RuSn2HfBa4O12 (space group No. 166); GGA-PBEsol; V/N: 15 A^3/atom
Na2CuSbS4 (space group Amm2), +3% biaxial strain in the (001) plane; PBEsol+DMFT; largest lasting magnetic moment of any d shell in the paramagnetic regime: 0.057 Bohr magnetons; largest instantaneous d-shell moment m_inst: 0.398 Bohr magnetons; quasiparticle mass enhancement: 1.015